Calculated properties

Q: What does r²SCAN give for monoclinic Co₂ZnN₂ (space group C2/m)?
A: The formation enthalpy is 0.27 eV atom⁻¹.

Task: estimate the r²SCAN result for monoclinic Ti₈O₁₅ (space group C2/m).
Answer: magnetic moment per atom 0.02 μB per atom